Sr₂H₂BrI (P4mm, #99), neutral native Br interstitial, 24-atom cell
functional: r2SCAN+rVV10
M_tot per cell: 1 Bohr magnetons
maximum atom-resolved spin moment: 0.080 Bohr magnetons